DFT results

monoclinic P21/c ZrO2 with 3.12% cation-site Mg doping and 1.56% of O sites vacant for charge compensation, lattice-matched to the polar phase's (001) plane under +1% biaxial strain, own minimum-energy orientation, cation disorder from a single Zr31MgO63 SQS; r²SCAN+rVV10; effective coordination number of magnesium: 5.7; mean interatomic distance from Mg to its bonded neighbors: 2.120 angstrom; effective coordination number of zirconium: 6.7; mean interatomic distance from Zr to its bonded neighbors: 2.145 angstrom; effective coordination number of oxygen: 3.4; mean interatomic distance from O to its bonded neighbors: 2.146 angstrom
monoclinic P21/c HfO2 with 3.12% cation-site Mg doping and 1.56% of O sites vacant for charge compensation, lattice-matched to the polar phase's (111) plane under +3% biaxial strain, own minimum-energy orientation, cation disorder from a single Hf31MgO63 SQS; r²SCAN+rVV10; effective coordination number of magnesium: 5.8; mean interatomic distance from Mg to its bonded neighbors: 2.123 angstrom; effective coordination number of hafnium: 6.6; mean interatomic distance from Hf to its bonded neighbors: 2.126 angstrom; effective coordination number of oxygen: 3.4; mean interatomic distance from O to its bonded neighbors: 2.124 angstrom